First-principles data

formula; space group; system; method; remark; calculated min. direct gap [eV]; experiment
ZnGeN2 (zinc germanium nitride); No. 156; uniaxially strained by +0.8% along [11-20]; rSCAN; doubtful: the gap is so narrow that the bands may be crossed or inverted; 0.045; ZnGeN2 (Pna21): band gap = 3.4 eV (vapor-liquid-solid grown, photoluminescence)